Computed values

Formula, System, Method, Minimum B–Ru separation [angstrom], Minimum B–Al separation [angstrom], Bader charge on the boron solute [e], "GB expansion along the plane normal, referenced to the clean GB [angstrom]"
interstitial B solute at the Σ9 symmetric tilt grain boundary with boundary plane (221) and tilt axis [11̄0] in the CsCl-type phase of RuAl, 1.25 solute atoms per nm², r2SCAN, 2.06, 2.23, -0.59, 0.11